Computed values

## H-transfer step from adsorbed CH3C(CH3)CH3 to the Ru(0001) surface, CH3C(CH3)CH3* → CH3C(CH2)CH3* + H*
RPBE//rev-vdW-DF2 results
remark: not checked against measurements
reaction energy at infinite separation of the adsorbed species: -0.71 eV

## the reaction Zn(C2H5)2F* → Zn(C2H5)2* + F* on Mo(110)
optB88-vdW//rev-vdW-DF2 results
remark: this method puts whole depositions too far uphill; a bond is so stretched that an adsorbate may be little more than its pieces
reaction energy at infinite separation of the adsorbed species: -0.24 eV